Calculated properties

| compound | symmetry | case | method | remark | result |
|---|---|---|---|---|---|
| cubic BaPt₄Ge₁₂ | Im-3, no. 204 | Pt-site Cu (Cu_Pt), 1 of 8 replaced | SOGGA | - | DOS within ~0.4 eV of EF 0.469 states/eV per atom |
| orthorhombic HfAgZn₁₄ | Amm2, no. 38 | neutral Zn vacancy defect (Vac_Zn) (next to 14 Zn), vs. pure elements, 32 atoms/cell | PET-OMAD-S (machine-learned potential) | - | defect formation energy 0.2 eV |
| MgRh6SiAs3 | P-6m2 | - | r2SCAN+SOC | - | formation energy from the elements -0.7 eV/atom |
| tetragonal SrGeN₂ (110) | I-42d, no. 122 | 4.0 Å slab | TASK | - | E_vac − E_VBM 3.5 eV |
| monoclinic Li₂ScMnS₄ | P2/m, no. 10 | - | r2SCAN meta-GGA | - | DOS within ~0.4 eV of EF 0.202 states/eV per atom; spin polarization P close to the Fermi level 99.58 %; maximum local spin moment 3.920 μ_B |
| hexagonal Ca₂Mg₃Ir | P6₃/mmc, no. 194 | Ca-site La (La_Ca), 1 of 12 replaced | r2SCAN+D3(BJ)-ATM+SOC | - | DOS within ~0.4 eV of EF 0.581 states/eV per atom |
| L1₂-ordered Pt₃Ag | - | Pt-site Al (Al_Pt), 1 of 24 replaced | r2SCAN meta-GGA | - | unit cell dimension a 3.968 Å; average of the 12 shortest interatomic distances from the doping site 2.768 Å; ΔV_atom/V_atom -0.254 % |
| La3Zn2Ga | Cmmm | - | DFT (PBEsol) | - | V/N 25 Å3/atom |
| tetragonal GaAl₂AsSb₂ | I-4m2, no. 119 | - | DFT (PBEsol) | - | electron band mass 0.05 m₀ |
| trigonal Co₅Pd (10-10) | P-3m1, no. 164 | 4.4 Å slab | HSE06 hybrid DFT | doubtful: the cells may be in different spin or electronic states, so their differences needn't come from the stated change | workfunction 4.4 eV |
| Ca2AuO2Br | R-3m | (11-20) surface, 9.4 Å film | r2SCAN+D4 | - | E_vac − E_VBM 4.3 eV |
| B2 CoGa | - | Ga-site Cd (Cd_Ga), 1 of 16 replaced | r2SCAN meta-GGA | - | DOS within ~0.4 eV of EF 0.530 states/eV per atom |
| tetragonal YRh₂B₂C (100) | I4/mmm, no. 139 | 5.6 Å slab | DFT (PBEsol) | - | workfunction 4.3 eV |
| rhombohedral thorium(IV) nitride | R-3m, no. 166 | neutral Th vacancy defect (Vac_Th) (4-fold site), 28-atom host supercell, N-rich regime | r2SCAN meta-GGA | - | defect formation energy 7.5 eV |
| monoclinic AgGaOS | P2₁/c, no. 14 | - | sX-LDA | - | theoretical Eg 1.5 eV |
| tetragonal MnCo₂Ga₃ (110) | P4/mmm, no. 123 | 5.9 Å slab | HSEsol | - | theoretical Eg 0.0 eV |
| ZrIrGa5 | P4/mmm | Ge substituting for Ga (12-fold site), 1 in 20 | BEEF-vdW | - | substitutional energy 0.6 eV |
| tetragonal TaMnGa₂ | P4/mmm, no. 123 | - | DFT (PBEsol) | - | DOS within ~0.4 eV of EF 0.529 states/eV per atom; spin polarization P close to the Fermi level -4.19 %; maximum local spin moment 2.762 μ_B |
| tetragonal Hf₂TaIr | P4/mmm, no. 123 | neutral Ta-on-Ir antisite defect (Ta_Ir), vs. pure elements, 32 atoms/cell | mBEEF | doubtful: it includes the strain energy of another functional's geometry | defect formation energy 2.5 eV |
| orthorhombic Ti₅Al₁₁ | Pmm2, no. 25 | - | r2SCAN meta-GGA | - | formation energy from the elements -0.2 eV/atom |
| Cs2PbCl2Br2 | I4/mmm | (100) surface, 11.2 Å film | DFT (PBEsol) | - | E_vac − E_VBM 5.4 eV |
| rhombohedral Ti₂Fe₃As₂ | R3m, no. 160 | neutral Fe vacancy defect (Vac_Fe) (site 2 of 3), supercell of 28 atoms | DFT (PBEsol) | - | mean outward relaxation of the nearest neighbours around the defect -0.038 Å; largest host-atom relaxation distance 0.223 Å |
| tetragonal CaMg₄Pd₂ | P4₂/mnm, no. 136 | - | DFT (PBEsol) | - | elastic tensor component C33 80.58 GPa; elastic tensor component C44 25.91 GPa; νH 0.352; speed of sound (longitudinal, polycrystalline) 4.466 km/s; vt (polycrystal) 2.133 km/s; elastic-constant Debye temperature TD 260.0 K |
| Tl2CrFeF6 | I4/mmm | - | r2SCANh | - | theoretical maximum gap around the Fermi energy 2.105 eV; theoretical highest occupied to lowest unoccupied eigenvalue gap 2.105 eV; maximum local spin moment 3.769 μ_B |